Computed values

crystal, space group, theory, remark, result
Hf2Sc2O7/4H-SiC, -, dielectric-dependent PBE0, a learned potential made the glass, theoretical energy gap of the insulator 6.08 eV
cubic Co2MnGa(110) with a fcc Al(110) overlayer, -, r²SCAN+rVV10, -, ideal work of separation (W_sep) 3.58 J m⁻²; shortest interatomic distance across the interface 2.37 Å; interfacial contact potential -0.547 eV
cubic CsH(100)/cubic SrTiO3(100), -, r²SCAN+rVV10 with HSE06 band edges, -, valence band offset (film relative to the substrate) 2.31 eV; conduction band offset (film relative to the substrate) 2.20 eV
P41212 Ti5Si4(001) on P63/m Nb3Se4(10-10), -, r²SCAN+rVV10, -, ideal work of separation (W_sep) 1.86 J m⁻²; shortest interatomic distance across the interface 2.49 Å; interfacial contact potential 0.0257 eV
β-Al0.25In0.5Ga1.25O3/β-Ga1.25Al0.75O3 heterostructure on β-Ga2O3(010), -, a dielectric-dependent hybrid + spin-orbit coupling, -, conduction band offset (second layer relative to the first layer) 1.10 eV; theoretical energy gap of the first layer 4.58 eV; theoretical energy gap of the second layer 5.78 eV
fcc Ag(111)/trigonal MgO2H2(0001) contact, -, r²SCAN+rVV10 with HSE06 band edges, this method failed a lab check: a barrier's change between two metals on one substrate, n-type Schottky barrier 4.80 eV; p-type Schottky barrier 1.75 eV
Si0.6Sr0.4O0.97N0.42/GaN, -, dielectric-dependent PBE0, a learned potential made the glass, theoretical energy gap of the insulator 5.83 eV
LaInO, P4/nmm, r2SCAN, -, cell volume per atom 24.8 Å^3/atom
rhombohedral BaTiO3(11-20) with a zinc-blende BeTe(110) overlayer, -, r²SCAN+rVV10, -, ideal work of separation (W_sep) 1.45 J m⁻²; shortest interatomic distance across the interface 1.56 Å; interfacial dipole energy 2.03 eV
InP/InP0.625As0.375 heterostructure on InP(001), -, HSE06 + spin-orbit coupling, -, conduction band offset (second layer relative to the first layer) -0.173 eV; valence band offset (first layer relative to the second layer) -0.255 eV; theoretical energy gap of the first layer 1.38 eV; theoretical energy gap of the second layer 0.956 eV
orthorhombic CaTiO3(010)/monoclinic HfS3(001), -, r²SCAN+rVV10 with HSE06 band edges, -, valence band offset (film relative to the substrate) -0.605 eV; conduction band offset (film relative to the substrate) 1.38 eV
monoclinic TiS3(001)/wolframite InNbO4(010), -, r²SCAN+rVV10 with HSE06 band edges, -, valence band offset (film relative to the substrate) 1.62 eV; conduction band offset (film relative to the substrate) -2.16 eV
tetragonal Ni2B(211) with a cubic FeNi3(100) overlayer, -, r²SCAN+rVV10, -, ideal work of separation (W_sep) 4.25 J m⁻²; shortest interatomic distance across the interface 1.95 Å; interfacial contact potential -0.587 eV
tetragonal AlInAs2(112) [zincblende (110)]/tetragonal Bi2O2Se(103), -, r²SCAN+rVV10 with HSE06 band edges, -, valence band offset (film relative to the substrate) 0.531 eV; conduction band offset (film relative to the substrate) 0.980 eV
"cubic NbO(110) with a body-centered tetragonal In(101) overlayer, fit 3", -, r²SCAN+rVV10, -, ideal work of separation (W_sep) 1.82 J m⁻²; shortest interatomic distance across the interface 2.45 Å; interfacial contact potential 1.44 eV
rock-salt NiO(100)/orthorhombic LaAsTe(001), -, r²SCAN+rVV10 with HSE06 band edges, -, valence band offset (film relative to the substrate) -2.21 eV; conduction band offset (film relative to the substrate) 1.96 eV